Compound; Symmetry; System; Theory; Remark; Result; lab value
SrAgAs; P63/mmc; -; DFT-HSE06; -; "calculated smallest direct gap 0.36 eV; calculated band gap with SOC 0.29 eV"; -
cubic MgRuAl2; No. 225; -; DFT-r2SCAN; -; formation energy -0.3 eV per atom; -
Ba4Ni4MoO3(PO4)(P2O7)3; P1; -; r²SCAN+U; -; calculated band gap with SOC 1.82 eV; -
orthorhombic Ba3ThS7; No. 44; -; r²SCAN+rVV10; -; "density ρ 4.65 g/cm3; decomposition energy (negative if stable) -7 meV per atom; cohesive energy per atom 5.17 eV per atom"; -
monoclinic BeAl2SnN4; No. 8; -; DFT-r2SCAN; -; formation energy -1.0 eV per atom; -
tetragonal HfV2Ga4; No. 139; (001)-oriented surface; DFT-r2SCAN; -; surface energy γ 1.8 J/m^2; -
tetragonal TlTm3V4O16; No. 115; -; DFT-r2SCAN; -; V/N 13 Å³ per atom; -
trigonal Rb3K3Sn2O3I4; No. 164; -; DFT-HSE06; -; "calculated smallest direct gap 3.36 eV; calculated band gap with SOC 3.23 eV"; -
Tc3As7; Im-3m; -; r²SCAN+rVV10; -; magnetic moment per atom 0.0 μB per atom; -
Ag5Nb8O24; P222; -; DFT-r2SCAN; the magnetic order is undecided; energy of the lowest non-ferromagnetic order relative to the ferromagnetic state 4 meV per magnetic atom; -
InGaTe2; R3m; -; r²SCAN+rVV10; -; "density ρ 5.51 g/cm3; decomposition energy (negative if stable) 24 meV per atom; cohesive energy per atom 3.06 eV per atom"; -
orthorhombic CaAlBO4; No. 62; -; PBE0; -; "calculated smallest direct gap 7.85 eV; density ρ 3.32 g/cm3; decomposition energy (negative if stable) 41 meV per atom"; -
cubic Cd3Al2Si3O12; No. 230; -; DFT-r2SCAN; -; magnetic moment per atom 0.0 μB per atom; -
niningerite (magnesium sulphide); -; -; DFT-HSE06; -; "calculated smallest direct gap 4.86 eV; density ρ 2.67 g/cm3; decomposition energy (negative if stable) -801 meV per atom"; density = 2.68 g/cm³ (pycnometry)
orthorhombic Zr2RhB6; No. 55; -; DFT-r2SCAN; -; "density ρ 6.61 g/cm3; decomposition energy (negative if stable) 40 meV per atom; cohesive energy per atom 6.76 eV per atom; density of states at the Fermi level 0.21 per eV per atom"; -
RuOsSi3; Pbcn; -; DFT-HSE06; -; "calculated smallest direct gap 1.33 eV; calculated band gap with SOC 1.29 eV"; -
rhombohedral Ba3Sb2O8; No. 166; -; DFT-r2SCAN; -; V/N 18 Å³ per atom; -
trigonal MgSi4C4O; No. 156; -; r²SCAN+rVV10; -; "shear modulus 180 GPa; modulus of elasticity 421 GPa"; -
monoclinic Ca4Ga7AlO16; No. 6; -; DFT-r2SCAN; -; "shear modulus 77 GPa; modulus of elasticity 197 GPa"; -
CuZnScS3; R3m; -; DFT-r2SCAN; -; V/N 19 Å³ per atom; -
rhombohedral CuBe4AlO6; No. 166; (01-15)-oriented surface; r²SCAN+U; may be polar; surface energy γ 1.7 J/m^2; -
Cd3Te2Se; Cc; -; DFT-HSE06; -; calculated band gap Eg 1.5 eV; -
orthorhombic CaSc2Te4; No. 62; -; DFT-r2SCAN; -; "shear modulus 24 GPa; modulus of elasticity 61 GPa"; -
NaNbN2; R-3m; (10-14) surface; DFT-r2SCAN; -; surface energy γ 0.7 J/m^2; -